At the HSE06+D3 level, Hf2ZrSn2Se10 (P-3m1) (+2% biaxial strain in (0001), no Poisson relaxation) shows an avg. NN distance rNN of 2.698 Å, a shortest Hf–X distance (X in the first shell) of 2.685 Å and a longest Hf bond length in the first coordination shell of 2.686 Å.
According to r2SCAN+D3(BJ), ScSeF (C2/m) (on the lattice of InSeF) has an avg. NN distance rNN of 2.250 Å and a d_avg (Sc site to first-shell neighbours) of 2.083 Å.
According to r²SCAN, Ru5Al3 (Cmmm) (on the lattice of Ni5Al3) has an avg. NN distance rNN of 2.445 Å and a d_avg (Ru site to first-shell neighbours) of 2.549 Å.
According to HSE, Ag2Al2S3Te (C2) (+1.6% uniaxial strain along [001], other dimensions held) has an avg. NN distance rNN of 2.392 Å, a shortest Al–X distance (X in the first shell) of 2.270 Å and a longest Al bond length in the first coordination shell of 2.278 Å.